Relaxed structures from a DFT study of these cases, among others:
- the reaction 1/2 O2(g) → O(surface) on initially bare Rh(111), after adsorbing 1.3 O per nm²
- the reaction O(g) → O(surface) on initially bare Rh(111), after adsorbing 1.3 O per nm²
- the reaction H2O(g) → O(surface) + H2(g) on initially bare Rh(111), after adsorbing 1.3 O per nm²
- the removal of one surface atom as Rh(g) on initially bare Rh(111), after adsorbing 1.3 O per nm²
- the removal of one surface atom as Rh(g) on bare Rh(111)
- the reaction 1/2 O2(g) → O(surface) on initially bare Rh(111), after adsorbing 4.0 O per nm²
- the reaction O(g) → O(surface) on initially bare Rh(111), after adsorbing 4.0 O per nm²
- the reaction H2O(g) → O(surface) + H2(g) on initially bare Rh(111), after adsorbing 4.0 O per nm²

They can include metastable forms and reference structures, such as a clean host or a free molecule. Learned potentials proposed many of the starting structures, and made any amorphous part.

The surface at one coverage (ORh60, net moment 4.3 μB), relaxed in r2SCAN+rVV10 with the first 24 atoms held:
61
Lattice="9.2788 0 0 -4.6394 8.0357 0 0 0 28" pbc="T T F"
Rh 3.093 0 2
Rh 7.732 0 2
Rh 0.773 1.339 2
Rh 5.413 1.339 2
Rh -1.546 2.679 2
Rh 3.093 2.679 2
Rh 0.773 4.018 2
Rh 5.413 4.018 2
Rh -1.546 5.357 2
Rh 3.093 5.357 2
Rh -3.866 6.696 2
Rh 0.773 6.696 2
Rh 1.546 0 4.187
Rh 6.186 0 4.187
Rh -0.773 1.339 4.187
Rh 3.866 1.339 4.187
Rh 1.546 2.679 4.187
Rh 6.186 2.679 4.187
Rh -0.773 4.018 4.187
Rh 3.866 4.018 4.187
Rh -3.093 5.357 4.187
Rh 1.546 5.357 4.187
Rh -0.773 6.696 4.187
Rh 3.866 6.696 4.187
Rh -0.007 2.666 6.35
Rh 4.64 0.005 6.373
Rh 2.319 1.339 6.367
Rh 6.954 1.341 6.373
Rh 4.632 2.69 6.351
Rh -2.32 4.017 6.367
Rh 2.314 4.016 6.373
Rh 0.001 5.351 6.373
Rh 4.643 5.361 6.373
Rh -2.306 6.696 6.35
Rh 2.319 6.696 6.368
Rh -4.635 8.032 6.373
Rh 0.772 1.343 8.542
Rh -1.543 2.68 8.542
Rh 3.096 2.676 8.543
Rh 5.412 4.013 8.543
Rh -1.55 5.359 8.543
Rh 3.093 5.357 8.542
Rh 0.773 6.696 8.542
Rh -1.55 8.033 8.543
Rh 3.092 8.034 8.541
Rh 5.419 1.327 8.565
Rh 0.78 4.03 8.564
Rh 5.398 6.696 8.565
Rh 1.533 0.007 10.695
Rh 3.868 1.325 10.695
Rh -0.744 1.391 10.691
Rh 1.558 2.689 10.695
Rh 6.198 2.67 10.695
Rh -0.77 4.032 10.695
Rh 3.896 3.968 10.69
Rh 6.173 5.352 10.695
Rh -0.832 6.697 10.69
Rh 6.171 0.028 10.784
Rh 1.531 5.33 10.784
Rh 3.897 6.697 10.784
O 2.319 6.696 11.976

The surface at one coverage (O3Rh60, net moment 3.7 μB), relaxed in r2SCAN+rVV10 with the first 24 atoms held:
63
Lattice="9.2788 0 0 -4.6394 8.0357 0 0 0 28" pbc="T T F"
Rh 3.093 0 2
Rh 7.732 0 2
Rh 0.773 1.339 2
Rh 5.413 1.339 2
Rh -1.546 2.679 2
Rh 3.093 2.679 2
Rh 0.773 4.018 2
Rh 5.413 4.018 2
Rh -1.546 5.357 2
Rh 3.093 5.357 2
Rh -3.866 6.696 2
Rh 0.773 6.696 2
Rh 1.546 0 4.187
Rh 6.186 0 4.187
Rh -0.773 1.339 4.187
Rh 3.866 1.339 4.187
Rh 1.546 2.679 4.187
Rh 6.186 2.679 4.187
Rh -0.773 4.018 4.187
Rh 3.866 4.018 4.187
Rh -3.093 5.357 4.187
Rh 1.546 5.357 4.187
Rh -0.773 6.696 4.187
Rh 3.866 6.696 4.187
Rh 0.004 -0.001 6.361
Rh 4.629 -0.001 6.382
Rh 2.318 1.348 6.351
Rh 6.95 1.336 6.352
Rh 0.009 2.676 6.359
Rh 4.634 2.683 6.361
Rh -2.316 4.012 6.371
Rh 2.323 4.023 6.371
Rh -0.006 5.351 6.362
Rh 4.648 5.358 6.359
Rh -2.321 6.687 6.35
Rh 2.311 6.699 6.353
Rh 7.732 0 8.495
Rh 0.766 1.334 8.541
Rh 5.422 1.337 8.542
Rh 3.091 2.678 8.534
Rh 0.769 4.013 8.527
Rh 5.408 4.021 8.527
Rh -1.548 5.357 8.533
Rh 0.782 6.697 8.542
Rh 5.405 6.701 8.541
Rh 3.107 0 8.564
Rh 7.723 2.675 8.582
Rh 3.084 5.36 8.583
Rh 1.603 0 10.678
Rh 6.208 0 10.737
Rh 1.528 2.627 10.682
Rh -3.112 5.411 10.682
Rh 3.878 1.312 10.78
Rh -0.752 1.384 10.76
Rh 6.191 2.738 10.765
Rh -0.812 4 10.779
Rh 3.827 4.036 10.779
Rh 1.551 5.298 10.765
Rh -0.761 6.725 10.781
Rh 3.887 6.654 10.762
O 7.772 0.002 11.94
O 4.626 2.681 11.985
O -0.014 5.354 11.985

The surface at one coverage (O3Rh60, net moment 3.1 μB), relaxed in r2SCAN+rVV10 with the first 24 atoms held:
63
Lattice="9.2788 0 0 -4.6394 8.0357 0 0 0 28" pbc="T T F"
Rh 3.093 0 2
Rh 7.732 0 2
Rh 0.773 1.339 2
Rh 5.413 1.339 2
Rh -1.546 2.679 2
Rh 3.093 2.679 2
Rh 0.773 4.018 2
Rh 5.413 4.018 2
Rh -1.546 5.357 2
Rh 3.093 5.357 2
Rh -3.866 6.696 2
Rh 0.773 6.696 2
Rh 1.546 0 4.187
Rh 6.186 0 4.187
Rh -0.773 1.339 4.187
Rh 3.866 1.339 4.187
Rh 1.546 2.679 4.187
Rh 6.186 2.679 4.187
Rh -0.773 4.018 4.187
Rh 3.866 4.018 4.187
Rh -3.093 5.357 4.187
Rh 1.546 5.357 4.187
Rh -0.773 6.696 4.187
Rh 3.866 6.696 4.187
Rh 4.637 0.003 6.36
Rh 2.323 1.339 6.36
Rh 6.959 1.339 6.366
Rh -0.002 2.681 6.36
Rh 4.637 2.675 6.36
Rh -2.316 4.017 6.36
Rh 2.319 4.017 6.366
Rh -0.002 5.353 6.36
Rh 4.637 5.36 6.36
Rh -2.32 6.696 6.366
Rh 2.323 6.696 6.36
Rh 4.637 8.032 6.36
Rh 3.092 -0.001 8.534
Rh 5.411 1.339 8.534
Rh -1.547 2.678 8.534
Rh 3.093 2.677 8.534
Rh 0.772 4.018 8.534
Rh -1.546 5.356 8.534
Rh 3.092 5.356 8.534
Rh 5.411 6.696 8.534
Rh 3.093 8.034 8.534
Rh 0.773 1.34 8.565
Rh 5.413 4.018 8.565
Rh 0.773 6.697 8.565
Rh 3.867 1.34 10.675
Rh -0.773 4.019 10.675
Rh 3.867 6.697 10.675
Rh 1.524 0.041 10.778
Rh -0.726 1.34 10.778
Rh 1.524 2.639 10.777
Rh 6.163 2.72 10.778
Rh 3.913 4.019 10.778
Rh 6.163 5.317 10.777
Rh 1.523 5.398 10.778
Rh -0.726 6.697 10.778
Rh 1.524 7.996 10.777
O 6.959 1.34 11.953
O 2.32 4.018 11.953
O -2.32 6.697 11.953

The surface at one coverage (O4Rh60, net moment 3.9 μB), relaxed in r2SCAN+rVV10 with the first 24 atoms held:
64
Lattice="9.2788 0 0 -4.6394 8.0357 0 0 0 28" pbc="T T F"
Rh 3.093 0 2
Rh 7.732 0 2
Rh 0.773 1.339 2
Rh 5.413 1.339 2
Rh -1.546 2.679 2
Rh 3.093 2.679 2
Rh 0.773 4.018 2
Rh 5.413 4.018 2
Rh -1.546 5.357 2
Rh 3.093 5.357 2
Rh -3.866 6.696 2
Rh 0.773 6.696 2
Rh 1.546 0 4.187
Rh 6.186 0 4.187
Rh -0.773 1.339 4.187
Rh 3.866 1.339 4.187
Rh 1.546 2.679 4.187
Rh 6.186 2.679 4.187
Rh -0.773 4.018 4.187
Rh 3.866 4.018 4.187
Rh -3.093 5.357 4.187
Rh 1.546 5.357 4.187
Rh -0.773 6.696 4.187
Rh 3.866 6.696 4.187
Rh 2.309 1.333 6.339
Rh 6.958 1.339 6.341
Rh 0.015 5.349 6.343
Rh -0.001 2.68 6.366
Rh 4.634 2.681 6.366
Rh -2.322 4.03 6.359
Rh 2.319 4.011 6.361
Rh 4.65 5.361 6.353
Rh -2.311 6.699 6.373
Rh 2.33 6.693 6.388
Rh -4.636 8.033 6.368
Rh 0.01 8.029 6.351
Rh 0.78 1.343 8.514
Rh 5.414 1.335 8.488
Rh 0.771 4.02 8.524
Rh 5.414 4.006 8.527
Rh -1.563 5.352 8.543
Rh -3.863 6.697 8.531
Rh 0.767 6.704 8.533
Rh 3.109 2.683 8.559
Rh 7.733 2.67 8.569
Rh 3.086 5.369 8.571
Rh -1.539 8.032 8.573
Rh 3.092 8.031 8.572
Rh 6.168 0.003 10.739
Rh -0.731 1.393 10.744
Rh 1.596 2.701 10.676
Rh 6.229 2.664 10.739
Rh 3.812 4.022 10.736
Rh 1.592 0.015 10.774
Rh 3.826 1.342 10.763
Rh -0.796 3.978 10.768
Rh 6.153 5.323 10.762
Rh 1.493 5.379 10.762
Rh -0.849 6.676 10.757
Rh 3.803 6.712 10.876
O 0.053 0.096 11.99
O 5.389 1.353 11.953
O -0.044 5.346 11.996
O 4.641 5.266 12.002

The surface at one coverage (O4Rh60, net moment 4.2 μB), relaxed in r2SCAN+rVV10 with the first 24 atoms held:
64
Lattice="9.2788 0 0 -4.6394 8.0357 0 0 0 28" pbc="T T F"
Rh 3.093 0 2
Rh 7.732 0 2
Rh 0.773 1.339 2
Rh 5.413 1.339 2
Rh -1.546 2.679 2
Rh 3.093 2.679 2
Rh 0.773 4.018 2
Rh 5.413 4.018 2
Rh -1.546 5.357 2
Rh 3.093 5.357 2
Rh -3.866 6.696 2
Rh 0.773 6.696 2
Rh 1.546 0 4.187
Rh 6.186 0 4.187
Rh -0.773 1.339 4.187
Rh 3.866 1.339 4.187
Rh 1.546 2.679 4.187
Rh 6.186 2.679 4.187
Rh -0.773 4.018 4.187
Rh 3.866 4.018 4.187
Rh -3.093 5.357 4.187
Rh 1.546 5.357 4.187
Rh -0.773 6.696 4.187
Rh 3.866 6.696 4.187
Rh 0 2.678 6.317
Rh 4.639 2.678 6.317
Rh -2.32 6.696 6.317
Rh 2.319 6.696 6.317
Rh 0 -0.001 6.379
Rh 2.319 1.339 6.379
Rh 6.959 1.339 6.379
Rh -2.32 4.017 6.379
Rh 2.319 4.017 6.379
Rh 0 5.356 6.379
Rh 4.639 5.356 6.379
Rh 0 8.035 6.379
Rh 3.098 0.009 8.543
Rh 7.738 0.009 8.543
Rh 0.779 1.329 8.543
Rh 5.418 1.329 8.543
Rh 3.081 2.678 8.543
Rh 7.72 2.678 8.543
Rh 0.779 4.027 8.543
Rh 5.418 4.027 8.543
Rh -1.541 5.347 8.543
Rh 3.099 5.347 8.543
Rh 0.761 6.696 8.543
Rh 5.401 6.696 8.543
Rh -0.767 1.351 10.745
Rh 3.873 1.351 10.745
Rh 1.534 2.68 10.746
Rh 6.174 2.68 10.746
Rh -0.766 4.008 10.746
Rh 3.873 4.008 10.746
Rh -3.086 5.369 10.745
Rh 1.553 5.368 10.745
Rh -0.785 6.698 10.746
Rh 3.854 6.697 10.746
Rh -3.086 8.026 10.746
Rh 1.554 8.026 10.746
O 0 2.678 12.002
O 4.639 2.678 12.003
O -2.32 6.696 12.003
O 2.319 6.696 12.002

The surface at one coverage (O6Rh60, net moment 3.8 μB), relaxed in r2SCAN+rVV10 with the first 24 atoms held:
66
Lattice="9.2788 0 0 -4.6394 8.0357 0 0 0 28" pbc="T T F"
Rh 3.093 0 2
Rh 7.732 0 2
Rh 0.773 1.339 2
Rh 5.413 1.339 2
Rh -1.546 2.679 2
Rh 3.093 2.679 2
Rh 0.773 4.018 2
Rh 5.413 4.018 2
Rh -1.546 5.357 2
Rh 3.093 5.357 2
Rh -3.866 6.696 2
Rh 0.773 6.696 2
Rh 1.546 0 4.187
Rh 6.186 0 4.187
Rh -0.773 1.339 4.187
Rh 3.866 1.339 4.187
Rh 1.546 2.679 4.187
Rh 6.186 2.679 4.187
Rh -0.773 4.018 4.187
Rh 3.866 4.018 4.187
Rh -3.093 5.357 4.187
Rh 1.546 5.357 4.187
Rh -0.773 6.696 4.187
Rh 3.866 6.696 4.187
Rh 6.972 1.352 6.332
Rh -0.001 5.358 6.337
Rh 4.632 5.356 6.345
Rh 2.326 6.695 6.343
Rh 4.636 0.013 6.353
Rh 9.273 0.003 6.382
Rh 2.315 1.336 6.355
Rh 0.001 2.683 6.368
Rh 4.641 2.677 6.361
Rh -2.318 4.03 6.366
Rh 2.318 4.008 6.379
Rh -2.334 6.712 6.355
Rh 5.396 1.338 8.526
Rh 7.724 2.676 8.51
Rh 0.774 4.009 8.537
Rh 3.093 5.368 8.505
Rh 0.775 6.697 8.522
Rh -1.542 8.033 8.505
Rh 7.742 0 8.56
Rh 0.77 1.337 8.597
Rh 3.09 2.69 8.571
Rh 5.412 4.018 8.565
Rh -1.551 5.344 8.55
Rh -3.86 6.708 8.551
Rh 3.886 1.335 10.728
Rh 6.133 2.637 10.748
Rh -0.797 3.997 10.725
Rh 1.529 5.429 10.731
Rh -0.686 6.649 10.726
Rh 1.497 7.977 10.731
Rh 3.905 4.04 10.819
Rh -3.034 5.267 10.818
Rh 3.893 6.716 10.756
Rh -3.068 8.013 10.849
Rh 8.471 1.262 10.852
Rh 1.526 2.687 10.93
O 2.455 1.296 12.019
O 6.814 1.27 11.995
O -0.13 2.718 12.015
O 2.299 4.167 11.978
O 4.663 5.424 12.003
O -2.163 6.62 11.977

The surface at one coverage (O9Rh60, net moment 3.5 μB), relaxed in r2SCAN+rVV10 with the first 24 atoms held:
69
Lattice="9.2788 0 0 -4.6394 8.0357 0 0 0 28" pbc="T T F"
Rh 3.093 0 2
Rh 7.732 0 2
Rh 0.773 1.339 2
Rh 5.413 1.339 2
Rh -1.546 2.679 2
Rh 3.093 2.679 2
Rh 0.773 4.018 2
Rh 5.413 4.018 2
Rh -1.546 5.357 2
Rh 3.093 5.357 2
Rh -3.866 6.696 2
Rh 0.773 6.696 2
Rh 1.546 0 4.187
Rh 6.186 0 4.187
Rh -0.773 1.339 4.187
Rh 3.866 1.339 4.187
Rh 1.546 2.679 4.187
Rh 6.186 2.679 4.187
Rh -0.773 4.018 4.187
Rh 3.866 4.018 4.187
Rh -3.093 5.357 4.187
Rh 1.546 5.357 4.187
Rh -0.773 6.696 4.187
Rh 3.866 6.696 4.187
Rh 2.317 1.336 6.346
Rh 4.642 2.677 6.345
Rh 2.318 4.02 6.346
Rh 6.958 4.014 6.346
Rh 0.003 5.357 6.346
Rh -2.322 6.698 6.345
Rh 0.009 -0.001 6.353
Rh 6.954 1.347 6.353
Rh -0.012 2.657 6.362
Rh 4.627 5.377 6.362
Rh 2.315 6.688 6.353
Rh 0.023 8.034 6.362
Rh 7.732 0.001 8.449
Rh 3.073 0 8.538
Rh 3.093 2.678 8.537
Rh 0.783 4.034 8.538
Rh 5.422 4.001 8.538
Rh -1.547 5.357 8.537
Rh 5.4 1.328 8.556
Rh 0.769 1.355 8.555
Rh -1.531 2.683 8.555
Rh 3.108 5.352 8.556
Rh 0.761 6.707 8.555
Rh 5.409 6.679 8.556
O 3.092 8.035 10.396
Rh 6.218 2.62 10.705
Rh 1.58 5.415 10.705
Rh -3.16 8.034 10.705
Rh 3.732 1.31 10.79
Rh 1.588 2.808 10.79
Rh 3.958 3.916 10.789
Rh -0.681 4.119 10.79
Rh 6.227 5.226 10.789
Rh -0.907 6.725 10.789
Rh 5.947 -0.001 11.301
Rh -0.654 1.545 11.3
Rh 3.985 6.489 11.301
O 3.093 2.678 12.05
O -1.547 5.357 12.05
O 0.282 0 12.198
O 4.238 -0.001 12.174
O 6.818 1.583 12.198
O 0.2 3.025 12.174
O 4.84 5.009 12.174
O 2.178 6.452 12.199

The surface at one coverage (O12Rh60, net moment 2.6 μB), relaxed in r2SCAN+rVV10 with the first 24 atoms held:
72
Lattice="9.2788 0 0 -4.6394 8.0357 0 0 0 28" pbc="T T F"
Rh 3.093 0 2
Rh 7.732 0 2
Rh 0.773 1.339 2
Rh 5.413 1.339 2
Rh -1.546 2.679 2
Rh 3.093 2.679 2
Rh 0.773 4.018 2
Rh 5.413 4.018 2
Rh -1.546 5.357 2
Rh 3.093 5.357 2
Rh -3.866 6.696 2
Rh 0.773 6.696 2
Rh 1.546 0 4.187
Rh 6.186 0 4.187
Rh -0.773 1.339 4.187
Rh 3.866 1.339 4.187
Rh 1.546 2.679 4.187
Rh 6.186 2.679 4.187
Rh -0.773 4.018 4.187
Rh 3.866 4.018 4.187
Rh -3.093 5.357 4.187
Rh 1.546 5.357 4.187
Rh -0.773 6.696 4.187
Rh 3.866 6.696 4.187
Rh 0 0 6.352
Rh 4.639 0 6.352
Rh 2.319 1.339 6.352
Rh 6.959 1.339 6.352
Rh 0 2.678 6.352
Rh 4.639 2.678 6.352
Rh -2.32 4.017 6.352
Rh 2.319 4.017 6.352
Rh 0 5.357 6.352
Rh 4.639 5.357 6.352
Rh -2.32 6.696 6.352
Rh 2.319 6.696 6.352
Rh 3.093 0 8.539
Rh 7.732 0 8.539
Rh 0.773 1.339 8.539
Rh 5.413 1.339 8.539
Rh -1.547 2.678 8.539
Rh 3.093 2.678 8.539
Rh 0.773 4.018 8.539
Rh 5.412 4.018 8.539
Rh -1.547 5.357 8.539
Rh 3.093 5.357 8.539
Rh -3.866 6.696 8.539
Rh 0.773 6.696 8.539
Rh 1.546 0 10.836
Rh 6.185 0 10.835
Rh -0.774 1.339 10.835
Rh 3.866 1.339 10.836
Rh 1.546 2.678 10.836
Rh 6.185 2.678 10.836
Rh -0.774 4.017 10.836
Rh 3.866 4.017 10.836
Rh -3.093 5.357 10.836
Rh 1.546 5.357 10.836
Rh -0.774 6.696 10.835
Rh 3.866 6.696 10.836
O 0 -0.001 11.994
O 4.639 -0.001 11.994
O 2.319 1.339 11.994
O 6.959 1.339 11.994
O 0 2.678 11.994
O 4.639 2.678 11.994
O -2.32 4.017 11.994
O 2.319 4.017 11.994
O 0 5.357 11.994
O 4.639 5.357 11.994
O -2.32 6.696 11.994
O 2.319 6.696 11.994

The surface at one coverage (O18Rh60, net moment 6.9 μB), relaxed in r2SCAN+rVV10 with the first 24 atoms held:
78
Lattice="9.2788 0 0 -4.6394 8.0357 0 0 0 28" pbc="T T F"
Rh 3.093 0 2
Rh 7.732 0 2
Rh 0.773 1.339 2
Rh 5.413 1.339 2
Rh -1.546 2.679 2
Rh 3.093 2.679 2
Rh 0.773 4.018 2
Rh 5.413 4.018 2
Rh -1.546 5.357 2
Rh 3.093 5.357 2
Rh -3.866 6.696 2
Rh 0.773 6.696 2
Rh 1.546 0 4.187
Rh 6.186 0 4.187
Rh -0.773 1.339 4.187
Rh 3.866 1.339 4.187
Rh 1.546 2.679 4.187
Rh 6.186 2.679 4.187
Rh -0.773 4.018 4.187
Rh 3.866 4.018 4.187
Rh -3.093 5.357 4.187
Rh 1.546 5.357 4.187
Rh -0.773 6.696 4.187
Rh 3.866 6.696 4.187
Rh 2.302 1.319 6.288
Rh 4.682 2.648 6.319
Rh 2.302 4.03 6.289
Rh 0.009 8.028 6.344
Rh 0.001 0.014 6.381
Rh 6.985 1.323 6.384
Rh -0.014 2.689 6.352
Rh -2.315 4.021 6.398
Rh 4.627 5.348 6.367
Rh -0.012 5.377 6.391
Rh -2.313 6.714 6.366
Rh 2.306 6.699 6.386
Rh 3.08 2.662 8.296
Rh 5.42 6.664 8.435
Rh 3.11 0.035 8.541
Rh 5.419 1.342 8.498
Rh 0.745 1.411 8.546
Rh 0.756 4.021 8.464
Rh 3.031 5.286 8.527
Rh -1.557 2.741 8.647
Rh 5.382 3.935 8.55
Rh -1.58 5.399 8.587
Rh 3.219 8.029 8.642
Rh 0.717 6.65 8.776
O 6.308 0.059 9.875
O 3.297 0.668 10.543
O 1.072 1.957 10.545
O 2.632 4.687 10.533
O -1.615 2.911 10.593
O 4.876 3.381 10.566
O -0.008 6.157 10.578
O 4.118 7.366 10.575
Rh 2.979 2.674 10.697
Rh 4.527 5.363 10.72
O -2.816 5.99 10.74
Rh -3.22 8.009 10.738
Rh 2.6 7.829 11.836
Rh -0.164 2.83 11.908
Rh 1.236 5.299 11.905
Rh 6.2 3.019 12.031
Rh -0.563 7.568 12.002
O 5.704 0.647 12.371
Rh -1.827 5.268 12.378
O -0.12 6.015 13.141
Rh 1.181 0.057 13.228
O 1.031 2.06 13.248
Rh 2.902 2.636 13.233
O -1.504 3.491 13.174
O 2.518 4.559 13.199
Rh 4.312 5.372 13.225
O 3.892 7.347 13.163
O 3.071 0.645 13.301
O 4.754 3.428 13.288
O -3.181 6.149 13.509
